Simulation summary

Within r2SCAN meta-GGA, CsKLi<sub>2</sub>S<sub>2</sub> [P4mm] is found to have an electron effective mass of 0.41 m_0.